DFT results

Q: What does r2SCAN give for HoPtAl [P-62m] (remark: 4f moments left out)?
A: The magnetic moment is 0.00 Bohr magnetons per atom.